Calculated properties

[LAK] BCaGe2Ru2 (space group P4/mmm): ΔH_f = -0.43 eV/atom
[GGA-PBEsol] Au5In4Ni (space group C2/m): ΔH_f = -0.16 eV/atom
[SevenNet-l3i5 (machine-learned potential)] Nd2CuO4 (space group I4/mmm): ΔH_f = -2.58 eV/atom
[PET-OMat-S (machine-learned potential)] AsCoFe (space group P4/nmm): ΔH_f = -0.12 eV/atom